{"formula": "free-standing (001) slab of monoclinic (P21/c) HfO2 with 6 cation layers", "case": "with 2 adsorbed H2O per face in a 26 Å² surface unit cell", "xc": "HSE06 on r2SCAN+rVV10 geometries", "remark": "not checked against measurements", "excess energy over the bulk monoclinic (P21/c) polymorph and free H2O molecules at 0 K [meV per cation]": 8.8}
{"formula": "a free-standing (010) film of 6 cation layers cut from polar orthorhombic (Pca21) ZrO2", "case": "polar axis c, with 2 H2O taken up on each face per 27 Å² cell", "xc": "LDA on r2SCAN+rVV10 geometries", "remark": "not checked against measurements", "excess energy over the bulk monoclinic (P21/c) polymorph and free H2O molecules at 0 K [meV per cation]": -86.4, "energy of the parent bulk crystal relative to the bulk monoclinic (P21/c) phase [meV per cation]": 40.1}
{"formula": "free-standing (111) slab of monoclinic (P21/c) Hf0.5Zr0.5O2 with 2 cation layers", "case": "Hf/Zr in alternate layers, double-sided adsorption, 4 H2O per side, cell area 49 Å²", "xc": "r2SCAN on r2SCAN+rVV10 geometries", "remark": "not checked against measurements", "excess energy over the bulk monoclinic (P21/c) polymorph and free H2O molecules at 0 K [meV per cation]": -149.4}